Computed values

At the PBEsol ΔSCF on r2SCAN+rVV10 geometries level, a surface F atom (bonded to 3 Zn; 3.0 Å below the adsorbate-free surface's top heavy atom) beside reacted HF (split into F (on Zn) and H (on O)) on fluorinated hexagonal (wurtzite) ZnO(10-10) with a surface F density of 11.9 nm⁻² (coverage 0.75 × 10¹⁴ cm⁻²) (remark: its lab check passed, but had no case like this; the surface is metastable, as it has a lower form; other products may be lower) shows a core-level F 1s binding energy (from the vacuum level of the adsorbate-free surface, calibrated to one measured line) of 691.27 eV. At the r2SCAN ΔSCF on r2SCAN+rVV10 geometries level, an F atom (bonded to Xe) of intact adsorbed XeF2 on F-terminated amorphous HfO2 (6.7 F nm⁻²) (coverage 0.84 × 10¹⁴ cm⁻²) (remark: its lab check passed, but had no case like this; one small patch, and a learned potential made the glass; the surface is metastable, as it has a lower form; at best metastable, as a reacted form is lower; less sure, as electrons probably drifted into a level that the hole pulls down) shows a core-level F 1s binding energy (from the vacuum level of the adsorbate-free surface, calibrated to one measured line) of 690.87 eV. At the r2SCAN ΔSCF on r2SCAN+rVV10 geometries level, a surface F atom (bonded to Al, and to W of the adsorbate; level with the adsorbate-free surface's top heavy atom) beside intact adsorbed WF6 on (0001)-oriented AlN with three-quarters of a monolayer of fluorine atoms, referenced to the topmost aluminum layer (coverage 1.00 × 10¹⁴ cm⁻²) (remark: its lab check passed, but had no case like this; the slab has an unscreened polarization field; the slab's own field lowers the top's lines by roughly 0.55 eV against the substrate's; a bond of the surface opens) shows a core-level F 1s binding energy (from the vacuum level of the adsorbate-free surface, calibrated to one measured line) of 693.46 eV. According to PBEsol ΔSCF on r2SCAN+rVV10 geometries, an F atom (bonded to C, and to Al of the surface) of intact adsorbed CH2F2 on bare (0001) surface of α-Al2O3 (coverage 0.73 × 10¹⁴ cm⁻²) (remark: its lab check passed, but had no case like this) has a core-level F 1s binding energy (from the vacuum level of the adsorbate-free surface, calibrated to one measured line) of 693.86 eV. According to r2SCAN ΔSCF on HSE06 geometries, an added F atom (bonded to 2 In at 2.10 to 2.14 Å with an angle of 106°; 1.0 Å into the amorphous InGaZn4O7 from the interface) at an O vacancy with added F (charge +1; 1.0 Å into the amorphous InGaZn4O7 from the interface) in a stack of a-Al2O3-coated a-InGaZn4O7 (remark: atoms' shifts narrowly missed their lab check; one small model of the interface; includes a wider rearrangement of the stack) has a core-level F 1s binding energy (from the valence band maximum of amorphous InGaZn4O7, calibrated to one measured line) of 683.64 eV. According to HSE06 ΔSCF on r2SCAN+rVV10 geometries, an F atom (bonded to Xe, and to Zr of the surface) of intact adsorbed XeF2 on bare monoclinic ZrO2(-111) (coverage 0.75 per nm²) (remark: its lab check passed, but had no case like this; at best metastable, as a reacted form is lower; less sure, as electrons probably drifted into a level that the hole pulls down) has a core-level F 1s binding energy (from the vacuum level of the adsorbate-free surface, calibrated to one measured line) of 690.46 eV. According to PBEsol ΔSCF on r2SCAN+rVV10 geometries, a surface F atom (bonded to Si, and to Ta of the adsorbate; 0.5 Å below the adsorbate-free surface's top heavy atom) beside intact adsorbed TaCl5 on F-covered α-cristobalite SiO2(101) (F coverage = 4.9 nm⁻²) (coverage 0.61 × 10¹⁴ cm⁻²) (remark: its lab check passed, but had no case like this) has a core-level F 1s binding energy (from the vacuum level of the adsorbate-free surface, calibrated to one measured line) of 693.59 eV. According to r2SCAN ΔSCF on r2SCAN+rVV10 geometries, an F atom (in F2N; bonded to N; one of 2 alike) of reacted NF3 (split into F2N (on Ge) and F (on Ge)) on Ge(100)-(2×1):H with H–Ge–Ge–H dimers (coverage 0.78 × 10¹⁴ cm⁻²) (remark: other products may be lower; less sure, as electrons probably drifted into a level that the hole pulls down) has a core-level F 1s binding energy (from the vacuum level of the adsorbate-free surface, calibrated to one measured line) of 690.34 eV. At the HSE06 ΔSCF on r2SCAN+rVV10 geometries level, an F atom (bonded to Si and Ge of the surface) of reacted XeF2 (split into Xe (with no bond to the surface), F (on Ge and Si) and F (on Si)) on Si0.5Ge0.5(100)-2×1 with 1 ML of Cl (one on every dimer atom) (coverage 0.82 × 10¹⁴ cm⁻²) (remark: its lab check passed, but had no case like this; one random arrangement of the alloy; other products may be lower) shows a core-level F 1s binding energy (from the vacuum level of the adsorbate-free surface, calibrated to one measured line) of 691.85 eV. At the PBEsol ΔSCF on r2SCAN+rVV10 geometries level, an F atom (bonded to W; one of 6 alike) of intact adsorbed WF6 on amorphous Si3N4 surface bearing 4.3 F nm⁻² and 4.3 NH nm⁻² (coverage 0.86 × 10¹⁴ cm⁻²) (remark: its lab check passed, but had no case like this; one small patch, and a learned potential made the glass; the surface is metastable, as it has a lower form; at best metastable, as a reacted form is lower; less sure, as electrons probably drifted into a level that the hole pulls down) shows a core-level F 1s binding energy (from the vacuum level of the adsorbate-free surface, calibrated to one measured line) of 690.39 eV. At the r2SCAN ΔSCF on r2SCAN+rVV10 geometries level, an F atom (bonded to Si of the surface) of reacted HF (split into F (on Si) and H (on Si)) on bare Si(111), with adatoms and rest atoms (2×2) (coverage 0.65 × 10¹⁴ cm⁻²) (remark: the real surface's full reconstruction is left out; other products may be lower) shows a core-level F 1s binding energy (from the vacuum level of the adsorbate-free surface, calibrated to one measured line) of 690.62 eV. According to PBEsol ΔSCF on r2SCAN+rVV10 geometries, an F atom (in F4Mo; bonded to Mo; F-Mo 1.85 Å; one of 2 alike) of reacted MoF6 (split into F4MoO (with O from the slab, on O and Ti) and 2 × F (on Ti)) on clean rutile TiO2(110) (coverage 0.87 × 10¹⁴ cm⁻²) (remark: its lab check passed, but had no case like this; other products may be lower) has a core-level F 1s binding energy (from the vacuum level of the adsorbate-free surface, calibrated to one measured line) of 690.09 eV. According to r2SCAN ΔSCF on r2SCAN+rVV10 geometries, an F atom (in C5HF6O2; bonded to C; one of 6 alike) of reacted hexafluoroacetylacetone (enol) (split into C5HF6O2 (on Cu) and H (on O)) on bare Cu2O(111) (coverage 0.81 per nm²) (remark: its lab check passed, but had no case like this; another termination may be more stable; the surface is metastable, as it has a lower form; includes a rearrangement of the slab; other products may be lower; less sure, as electrons probably drifted into a level that the hole pulls down) has a core-level F 1s binding energy (from the vacuum level of the adsorbate-free surface, calibrated to one measured line) of 693.02 eV.